crystal & system & method & remark & result \\
\hline
amorphous HfO$_{2}$ with 6.7 OH per 100 Å² of surface & tetrakis(dimethylamido)hafnium adsorbed on a full inhibitor layer of imidazole (bound by imidazole + OH* → C3H3N2* + H2O; 3.3 per nm²), in-plane cell area 1.19 nm², pressure of the gas 10 Pa & transition-state theory on HSE06-D3(BJ)//r²SCAN+rVV10 & not checked against measurements; one patch of a glass that a learned potential made; with estimated vibrations & log10(θ) at adsorption-desorption equilibrium for the intact molecule, 250 °C, reactions ignored -3.6 \\
bare ruthenium(0001) & bis(cyclopentadienyl)cobalt adsorbed on a full inhibitor layer of butanethiol (bound by BuSH → C4H9S* + ½ H2; 5.7 per nm²), in-plane cell area 1.57 nm², pressure of the gas 10 Pa & transition-state theory on rev-vdW-DF2//r²SCAN+rVV10 & not checked against measurements; with estimated vibrations & log10(θ) at adsorption-desorption equilibrium for the intact molecule, 250 °C, reactions ignored -8.1 \\
bare copper(110) & MoO2Cl2 adsorbed on a full inhibitor layer of (dimethylamino)trimethylsilane (bound by SiMe3(NMe2) → SiC5H14N* + ½ H2; 1.9 per nm²), in-plane cell area 1.08 nm², pressure of the gas 10 Pa & transition-state theory on r²SCAN+rVV10 & not checked against measurements; with estimated vibrations & log10(θ) at adsorption-desorption equilibrium for the intact molecule, 400 °C, reactions ignored -0.6 \\
bare TiN(100) & bis(ethylcyclopentadienyl)ruthenium adsorbed on a full inhibitor layer of octylphosphonic acid (bound by OctPO3H2 → PC8H18O3* + ½ H2; 5.0 per nm²), 1.78 nm² cell, gas at 10 Pa & transition-state theory on optB88-vdW//r²SCAN+rVV10 & not checked against measurements; its electronic state is in doubt; with estimated vibrations & log10(θ) at adsorption-desorption equilibrium for the intact molecule, 250 °C, reactions ignored -8.5 \\
bare tungsten(110) & H2O adsorbed on a full inhibitor layer of CF3COOH (bound by CF3COOH → C2OF3* + O* + ½ H2; 3.4 per nm²), in-plane cell area 1.48 nm², pressure of the gas 10 Pa & transition-state theory on r²SCAN+rVV10 & this method missed its lab check on layers' densities and losses & log10(θ) at adsorption-desorption equilibrium for the intact molecule, 250 °C, reactions ignored -3.7 \\
SiO$_{2}$(101) (α-cristobalite, 4.9 single SiOH/nm²) & bis(ethylbenzene)molybdenum adsorbed, in-plane cell area 1.63 nm², pressure of the gas 10 Pa & transition-state theory on ωB97M-V//r²SCAN+rVV10 & not checked against measurements & log10(θ) at adsorption-desorption equilibrium for the intact molecule, 250 °C, reactions ignored -4.4 \\
product state of O-H* + RuCp2 → O-Ru(C$_{5}$H$_{5}$)* + CpH on amorphous Ta$_{2}$O$_{5}$ with 4.7 OH per nm² & H2 adsorbed, in-plane cell area 1.27 nm², pressure of the gas 10 Pa & transition-state theory on r²SCAN+rVV10 & not checked against measurements; a bond of the adsorbed molecule is much longer than in the gas; one patch of a glass that a learned potential made; the reference surface relaxed to a lower form; the slab has a lower form & log10(θ) at adsorption-desorption equilibrium for the intact molecule, 250 °C, reactions ignored -6.2 \\